With DFT-r2SCAN, we obtain for the (10-12) facet of Y₂ZrN₃ [No. 164] an E_vac − EF of 1.74 eV.